{"formula": "TlFeP3O9", "sg": "P1, No. 1", "xc": "r2SCAN+U", "me* (DOS) [m_e]": 6.9, "CB effective density of states at 300 K [per cm³]": 4.6e+20, "ΔE to next CB (same spin) [eV]": 0.07, "density-of-states mass md* for holes [m_e]": 26, "VB effective density of states at 300 K [per cm³]": 3.2e+21, "energy offset ΔE to the next same-spin valence band [eV]": 1.64}
{"formula": "ZrVCl6", "sg": "P-31c", "xc": "r2SCAN+U+rVV10", "me* (DOS) [m_e]": 11, "CB effective density of states at 300 K [per cm³]": 8.6e+20, "ΔE to next CB (same spin) [eV]": 0.04, "hole effective mass mh* [m_e]": 27, "density-of-states mass md* for holes [m_e]": 28, "VB effective density of states at 300 K [per cm³]": 3.7e+21}
{"formula": "Na2NiCl2F2", "sg": "C2/m, No. 12", "xc": "r2SCAN+U", "me* (DOS) [m_e]": 8.4, "CB effective density of states at 300 K [per cm³]": 6.1e+20, "ΔE to next CB (same spin) [eV]": 0.56, "energy distance to the bottom of the conduction band of opposite spin [eV]": 1.77, "hole effective mass mh* [m_e]": 1.4, "density-of-states mass md* for holes [m_e]": 2.1}
{"formula": "Fr2FeSe2", "sg": "Ibam, No. 72", "xc": "r2SCAN+rVV10", "me* (DOS) [m_e]": 2.5, "CB effective density of states at 300 K [per cm³]": 1e+20, "ΔE to next CB (same spin) [eV]": 0.03, "energy distance to the bottom of the conduction band of opposite spin [eV]": 0.15, "hole effective mass mh* [m_e]": 16, "density-of-states mass md* for holes [m_e]": 7.6}
{"formula": "K4H3Cl", "sg": "Cmmm", "xc": "r2SCAN+rVV10", "me* (DOS) [m_e]": 0.90, "CB effective density of states at 300 K [per cm³]": 2.1e+19, "ΔE to next CB [eV]": 0.51, "hole effective mass mh* [m_e]": 3.0, "density-of-states mass md* for holes [m_e]": 6.4, "VB effective density of states at 300 K [per cm³]": 4.1e+20}
{"formula": "Fr2NaCmCl6", "sg": "Fm-3m, No. 225", "xc": "r2SCAN+rVV10", "me* (DOS) [m_e]": 18, "CB effective density of states at 300 K [per cm³]": 1.9e+21, "ΔE to next CB (same spin) [eV]": 0.14, "energy distance to the bottom of the conduction band of opposite spin [eV]": 1.07, "hole effective mass mh* [m_e]": 4.1, "density-of-states mass md* for holes [m_e]": 6.1}
{"formula": "C14H8AuFeN7", "sg": "C2/m, No. 12", "xc": "r2SCAN+rVV10", "me* (DOS) [m_e]": 8.2, "CB effective density of states at 300 K [per cm³]": 5.9e+20, "ΔE to next CB [eV]": 0.02, "hole effective mass mh* [m_e]": 3.5, "density-of-states mass md* for holes [m_e]": 3.1, "VB effective density of states at 300 K [per cm³]": 1.4e+20}
{"formula": "Tb3YN4", "sg": "Cmmm, No. 65", "xc": "r2SCAN", "me* (DOS) [m_e]": 0.55, "CB effective density of states at 300 K [per cm³]": 1e+19, "ΔE to next CB [eV]": 0.00, "hole effective mass mh* [m_e]": 0.48, "density-of-states mass md* for holes [m_e]": 1.2, "VB effective density of states at 300 K [per cm³]": 3.2e+19}
{"formula": "Y2GeBr2", "sg": "P-3m1", "xc": "r2SCAN+rVV10", "me* (DOS) [m_e]": 1.1, "CB effective density of states at 300 K [per cm³]": 3e+19, "ΔE to next CB [eV]": 2.37, "hole effective mass mh* [m_e]": 1.1, "density-of-states mass md* for holes [m_e]": 2.5, "VB effective density of states at 300 K [per cm³]": 9.7e+19}
{"formula": "Cs3La2CeS6", "sg": "C2/m, No. 12", "xc": "r2SCAN+rVV10", "me* (DOS) [m_e]": 1.0, "CB effective density of states at 300 K [per cm³]": 2.6e+19, "ΔE to next CB (same spin) [eV]": 0.18, "energy distance to the bottom of the conduction band of opposite spin [eV]": 0.04, "density-of-states mass md* for holes [m_e]": 19, "VB effective density of states at 300 K [per cm³]": 2e+21}
{"formula": "SrCr10O15", "sg": "Cmce, No. 64", "xc": "r2SCAN+U", "me* (DOS) [m_e]": 5.7, "CB effective density of states at 300 K [per cm³]": 3.4e+20, "ΔE to next CB (same spin) [eV]": 0.00, "hole effective mass mh* [m_e]": 16, "density-of-states mass md* for holes [m_e]": 8.6, "VB effective density of states at 300 K [per cm³]": 6.4e+20}
{"formula": "Hg2As3Cl", "sg": "C2/c, No. 15", "xc": "r2SCAN+rVV10", "me* (DOS) [m_e]": 0.75, "CB effective density of states at 300 K [per cm³]": 1.6e+19, "ΔE to next CB [eV]": 0.90, "hole effective mass mh* [m_e]": 0.66, "density-of-states mass md* for holes [m_e]": 1.6, "VB effective density of states at 300 K [per cm³]": 5.3e+19}
{"formula": "C5H5BF4KNO", "sg": "Pbcm, No. 57", "xc": "r2SCAN+rVV10", "me* (DOS) [m_e]": 18, "CB effective density of states at 300 K [per cm³]": 1.9e+21, "ΔE to next CB [eV]": 0.00, "hole effective mass mh* [m_e]": 3.9, "density-of-states mass md* for holes [m_e]": 5.5, "VB effective density of states at 300 K [per cm³]": 3.3e+20}
{"formula": "BiMnO4", "sg": "Cmcm, No. 63", "xc": "r2SCAN+U", "me* (DOS) [m_e]": 5.0, "CB effective density of states at 300 K [per cm³]": 2.8e+20, "ΔE to next CB (same spin) [eV]": 0.02, "hole effective mass mh* [m_e]": 0.66, "density-of-states mass md* for holes [m_e]": 1.3, "VB effective density of states at 300 K [per cm³]": 3.6e+19}
{"formula": "RbMnPuSe3", "sg": "P21/m", "xc": "r2SCAN+rVV10", "me* (DOS) [m_e]": 14, "CB effective density of states at 300 K [per cm³]": 1.3e+21, "ΔE to next CB (same spin) [eV]": 0.00, "hole effective mass mh* [m_e]": 1.4, "density-of-states mass md* for holes [m_e]": 3.4, "VB effective density of states at 300 K [per cm³]": 1.6e+20}
{"formula": "SrNiF5", "sg": "C2/c, No. 15", "xc": "r2SCAN+U", "me* (DOS) [m_e]": 9.8, "CB effective density of states at 300 K [per cm³]": 7.7e+20, "ΔE to next CB (same spin) [eV]": 1.43, "hole effective mass mh* [m_e]": 2.6, "density-of-states mass md* for holes [m_e]": 7.8, "VB effective density of states at 300 K [per cm³]": 5.5e+20}
{"formula": "Cs3LuAs2", "sg": "Ibam, No. 72", "xc": "r2SCAN+rVV10", "me* (DOS) [m_e]": 0.39, "CB effective density of states at 300 K [per cm³]": 6e+18, "ΔE to next CB [eV]": 0.42, "hole effective mass mh* [m_e]": 0.74, "density-of-states mass md* for holes [m_e]": 1.1, "VB effective density of states at 300 K [per cm³]": 2.9e+19}
{"formula": "RbCa2PuCl8", "sg": "P2/m", "xc": "r2SCAN+rVV10", "me* (DOS) [m_e]": 11, "CB effective density of states at 300 K [per cm³]": 9.2e+20, "ΔE to next CB (same spin) [eV]": 0.00, "energy distance to the bottom of the conduction band of opposite spin [eV]": 1.61, "density-of-states mass md* for holes [m_e]": 15, "VB effective density of states at 300 K [per cm³]": 1.5e+21}
{"formula": "bytízite (Cu3SbSe3)", "xc": "r2SCAN", "me* (DOS) [m_e]": 3.2, "CB effective density of states at 300 K [per cm³]": 1.4e+20, "ΔE to next CB [eV]": 0.00, "hole effective mass mh* [m_e]": 0.62, "density-of-states mass md* for holes [m_e]": 0.72, "VB effective density of states at 300 K [per cm³]": 1.5e+19}
{"formula": "Mg30CdZnO32", "sg": "P4/mmm", "xc": "r2SCAN", "me* (DOS) [m_e]": 0.38, "CB effective density of states at 300 K [per cm³]": 5.8e+18, "ΔE to next CB [eV]": 2.07, "hole effective mass mh* [m_e]": 2.6, "density-of-states mass md* for holes [m_e]": 4.1, "VB effective density of states at 300 K [per cm³]": 2.1e+20}
{"formula": "C12H24Br2N6S3Zn", "sg": "R3, No. 146", "xc": "r2SCAN+rVV10", "me* (DOS) [m_e]": 6.0, "CB effective density of states at 300 K [per cm³]": 3.7e+20, "ΔE to next CB [eV]": 0.01, "hole effective mass mh* [m_e]": 23, "density-of-states mass md* for holes [m_e]": 16, "VB effective density of states at 300 K [per cm³]": 1.6e+21}
{"formula": "Rb3VTe3Se", "sg": "R3m, No. 160", "xc": "r2SCAN+rVV10", "me* (DOS) [m_e]": 2.2, "CB effective density of states at 300 K [per cm³]": 8.3e+19, "ΔE to next CB [eV]": 0.00, "hole effective mass mh* [m_e]": 0.89, "density-of-states mass md* for holes [m_e]": 0.95, "VB effective density of states at 300 K [per cm³]": 2.3e+19}
{"formula": "Ba2Cu5F14", "sg": "C2/c, No. 15", "xc": "r2SCAN", "me* (DOS) [m_e]": 17, "CB effective density of states at 300 K [per cm³]": 1.7e+21, "ΔE to next CB (same spin) [eV]": 0.22, "hole effective mass mh* [m_e]": 37, "density-of-states mass md* for holes [m_e]": 14, "VB effective density of states at 300 K [per cm³]": 1.3e+21}
{"formula": "RbTlCuBr6", "sg": "P1, No. 1", "xc": "r2SCAN+rVV10", "me* (DOS) [m_e]": 8.8, "CB effective density of states at 300 K [per cm³]": 6.5e+20, "ΔE to next CB (same spin) [eV]": 0.40, "hole effective mass mh* [m_e]": 9.9, "density-of-states mass md* for holes [m_e]": 7.5, "VB effective density of states at 300 K [per cm³]": 5.2e+20}